When AgScMoO5 (Pca21) is calculated with DFT-r2SCAN, the crystal density is 5.37 g/cc, the formation energy ΔEcp relative to the most competing phases is 42 meV atom⁻¹ and the crystal binding energy relative to isolated atoms is 5.63 eV/atom.
We ran r2SCAN+U on Mn7HfO12 (Pa-3) and found that its formation energy from the elements is -2.3 eV/atom.